Hg5S2Te3 [Imm2] / PBEsol (remark: metallic, and in good metals electrons carry most of the heat; the lattice part leaves out scattering by electrons, so may be too high) / lowest zone-center optical phonon frequency (negative if imaginary): 16.98 1/cm / average lattice thermal conductivity at 300 K: 0.757 W/m-K / average κL at 300 K (isotopically pure): 0.759 W/m-K
tetragonal W₂TiC₃ [I4/mmm] / PET-OMAD-S (machine-learned potential) / volume per atom: 10.1 Å³/atom